DFT results

crystal & symmetry & case & method & result & expt. \\
\hline
hexagonal TiWN$_{2}$ & #187 & - & DFT (PBEsol) & density 11.04 g cm⁻³; mean nearest-neighbour distance 2.142 Å; unit-cell edge length a 2.846 Å; lattice constant c 5.570 Å; average distance from the W site to its 6 nearest neighbors 2.130 Å & - \\
CsCl-type cobalt monoaluminide & - & (001) biaxial strain, ε = -1.6% & DFT (PBEsol) & density 6.444 g cm⁻³; mean nearest-neighbour distance 2.432 Å; shortest Al–X distance (X in the first shell) 2.432 Å; maximum first-shell Al–neighbour separation r$_{max}$ 2.432 Å; relative change in the (001) interplanar spacing 1.665 % & unstrained CoAl (B2, Pm-3m): density 6.14 g/cm³ (from lattice parameters) \\
L12 PdPt$_{3}$ & - & - & r2SCAN meta-GGA & density 18.89 g cm⁻³; mean nearest-neighbour distance 2.780 Å; unit-cell edge length a 3.932 Å; avg. distance from Pd to its 12 NNs 2.780 Å; avg. distance from Pt to its 12 NNs 2.780 Å & - \\
hexagonal VNbC$_{2}$ & #187 & - & DFT (PBEsol) & density 5.941 g cm⁻³; mean nearest-neighbour distance 2.064 Å; unit-cell edge length a 3.575 Å; lattice constant c 4.239 Å; average distance from the Nb site to its 5 nearest neighbors 2.086 Å & - \\